Crystal & Space group & System & Theory & Strain-induced change in total energy [meV per atom] & Uniaxial stress (+ tensile, − compressive) [GPa] \\
\hline
Li2NiO4Zr & C2/m & under uniaxial strain of -1.6% in the [010] direction & MACE-MPA-0 (machine-learned potential) & 1.647 & -3.219 \\